Calculated properties

K2NaCl3 [P3m1], P3m1 order with 33% unlike pairs | PBE+D3 (remark: doubtful: it includes the strain energy of another functional's geometry) | total energy minus that of the P$\bar{3}$m1 configuration in which 33% of pairs are unlike: 0.057 meV atom⁻¹